Calculated properties

We ran MACE-MPA-0 (machine-learned potential) on the Mg_Sc defect in scandium rhodium boride ScRh3B4 [P63/m, #176] (sublattice concentration 1/4) and found that its substitutional energy is 1.85 eV.